Computed values

PBEsol predicts that Ti3Ir2NiInAl2(0 1 0) surface (space group #38) (18.7-Å-thick slab) has a density of states within about 0.2 eV of the Fermi level of 0.674 states/eV per atom.

r2SCAN+rVV10 predicts that a neutral Mn vacancy in TiMnO4 (space group P2/c) (24-atom cell) (remark: not the ground state) has a net spin moment of the cell of 5 μB and a largest spin moment on one atom of 2.474 μB.

SevenNet-0 (machine-learned potential) gives Pd3PtGe2 (space group C2/c) a lowest optical phonon at the zone centre (negative if imaginary) of 23.58 cm⁻¹.

r2SCAN predicts that a neutral Sr vacancy (VSr) in SrMg9Y2 (space group #166) (48-atom host supercell) has a mean outward shift of the defect site's first shell of neighbours of -0.023 Å and a largest shift of a host atom of 0.192 Å.

r2SCAN predicts that a neutral Si vacancy in YSc2RhAl3Si2 (space group Amm2) (36-atom cell) has a density of states within about 0.4 eV of the Fermi level of 0.363 states/eV per atom.

r2SCAN+D3(BJ) gives a Li-on-Mg substitution (LiMg) in CaMgAg4 (space group #216) (site fraction 1/4) a density of states within about 0.4 eV of the Fermi level of 0.432 states/eV per atom.

r2SCAN+D3(BJ)-ATM gives S substituting for O in tetragonal zircon BiVO4 (space group I41/amd) (1 in 24) a theoretical widest gap near the Fermi level of 2.588 eV and a theoretical gap between filled and empty levels of 2.588 eV.

v2-sregTM predicts that a Cd-on-Na substitution (CdNa) in ordered CsNa0.5Li0.5Te (space group #115) (site fraction 1/4) has a theoretical widest gap near the Fermi level of 1.843 eV and a theoretical gap between filled and empty levels of 0.000 eV.

r2SCAN predicts that YSc7 (space group #225) has a density of states within about 0.4 eV of the Fermi level of 1.766 states/eV per atom.

PBEsol predicts that Ir4Ni (space group R-3m) has a density of states within about 0.4 eV of the Fermi level of 1.152 states/eV per atom.

PBEsol predicts that a neutral interstitial N atom (N_i) in Cr3GaC (space group #63) (30-atom host supercell) (remark: doubtful: the cells may be in different spin or electronic states, so their differences needn't come from the stated change) has a density of states within about 0.4 eV of the Fermi level of 0.977 states/eV per atom.

PET-OMat-S (machine-learned potential) predicts that a neutral Ta vacancy (VTa) (16-fold site) in Ta4Cr9 (space group #166) (supercell size: 52 atoms, chemical potential limit: Cr-rich) has a formation energy of 4.4 eV.

PBEsol gives TiNb3Al12 (space group #229) a density of states within about 0.4 eV of the Fermi level of 0.568 states/eV per atom and an energy of mixing from TiAl3 and NbAl3 in the Pm-3m structure of -0.082 meV/atom.

HISS predicts that Hf3SiO8 (space group #215) has a theoretical widest gap near the Fermi level of 6.912 eV and a theoretical gap between filled and empty levels of 6.912 eV.

LDA gives a neutral V interstitial in Zr3Ti3V4Si6 (space group Amm2) (32-atom cell) a density of states within about 0.4 eV of the Fermi level of 0.645 states/eV per atom.

MACE-MPA-0 (machine-learned potential) gives TiTaNbMn3 (space group I4/mmm) a transverse speed of sound in a polycrystal of 3.071 km/s and an elastic Debye temperature of 424.8 K.

PBEsol gives a neutral Ga interstitial in AgHg2GaSe4 (space group I-42m) (32-atom cell) a theoretical gap between filled and empty levels of 0.000 eV.

HSEsol predicts that ordered Mg0.4Cd0.6S0.2Te0.8 (space group #44) has a theoretical smallest direct gap of 1.689 eV.

LDA gives the (10-11) surface of BaBi2O6 (space group P-31m) (3.7 Å film) an electron affinity of 5.5 eV.

r2SCAN gives a Mg-on-Cu substitution (MgCu) in Sr2Cu2SSeF2 (space group #99) (site fraction 1/8) a lattice constant a of 4.038 Å, a lattice constant c of 8.960 Å, a mean distance from the doped site to its 8 nearest neighbours of 2.857 Å and a change in volume per atom of 4.555 %.

WC predicts that CdTe (space group #136) (remark: doubtful: it includes the strain energy of another functional's geometry) has a formation energy of -0.3 eV/atom. Measurements on CdTe (F-43m) find a formation enthalpy of -24.3 kcal/mol (298 K).

HSE06 gives ordered Ge0.25Si0.75(0 0 1) surface (space group #59) (slab thickness 21.9 Å, H-passivated) (remark: doubtful: the cell's symmetry or starting geometry may have kept it from a lower structure) a surface energy relative to the bulk and H2 molecules of 0.578 J/m².

HSE06 predicts that Sr3SnGe2F18 (space group Immm) has a formation energy of -3.2 eV/atom.

r2SCAN predicts that Sm2Ti2O5S2 (space group #139) has a density of states within about 0.4 eV of the Fermi level of 0.443 states/eV per atom, a spin polarisation near the Fermi level of 97.01 % and a largest spin moment on one atom of 5.038 μB.

PBEsol predicts that a Mn-on-Cu substitution (MnCu) in Ti3Cu2O (space group #213) (site fraction 1/8) has a density of states within about 0.4 eV of the Fermi level of 0.928 states/eV per atom, a spin polarisation near the Fermi level of 0.06 %, a net spin moment of the cell of 0.913 μB and a largest spin moment on one atom of 1.869 μB.

r2SCAN-L gives ScHfRhZn (space group F-43m) a density of states within about 0.4 eV of the Fermi level of 0.669 states/eV per atom.

HSE06 predicts that the (001) surface of YScPd (space group Pnma) (16.6 Å film) has a work function of 2.8 eV.

PBEsol predicts that CoPtNiAl(11-20) surface (space group #160) (6.7-Å-thick slab) has a magnetic moment of 0.5 μB/atom.

OFR2 predicts that MoW3Cr2Pd2N2 (space group Fmmm) has a density of states within about 0.4 eV of the Fermi level of 0.912 states/eV per atom.

r2SCAN predicts that Mn substituting for Co (12-fold site) in YCo9Si2 (space group I41/amd) (1 in 18) has a density of states within about 0.4 eV of the Fermi level of 0.893 states/eV per atom, a spin polarisation near the Fermi level of -52.78 %, a net spin moment of the cell of 24.37 μB and a largest spin moment on one atom of 3.153 μB.

r2SCAN+rVV10 predicts that Sr2RuGa3(10-10) surface (space group #194) (9.9-Å-thick slab) has a density of states within about 0.2 eV of the Fermi level of 0.568 states/eV per atom.

r2SCAN gives Te substituting for P in FePSe (space group P21/c) (1 in 12) a theoretical gap between filled and empty levels of 0.000 eV.